Computed values

| Compound | Symmetry | Functional | Volume [Å³/atom] |
|---|---|---|---|
| rhombohedral ordered Mg0.25Hg0.75S0.75Se0.25 | R3m, No. 160 | r2SCAN | 26.0 |
| hexagonal TbPtP | P-6m2, No. 187 | r2SCAN | 19.1 |